## Sr6IrO (strontium iridium oxide) (#162), +1.6% uniaxial strain along [0001], other dimensions held
r2SCAN meta-GGA results
nearest-neighbor distance averaged over all atoms: 2.716 Å
shortest Ir–neighbor distance in the first coordination shell: 2.882 Å
maximum first-shell bond length around iridium: 2.882 Å